First-principles data

We ran PBEsol on AgCd2GaSe4 (I-4) and found that its formation energy is -0.48 eV per atom.
We ran TM on Sr2PtSe (P4/mmm) (cell parameters taken from Ba2PtSe) and found that its theoretical smallest direct gap is 1.141 eV.
We ran r2SCAN on Ca4Mg2Sb3As (Cm) and found that its mean electron effective mass is 0.33 electron masses.
We ran TPSS on MgNi2In (P63/mmc) and found that its formation energy is -0.14 eV per atom.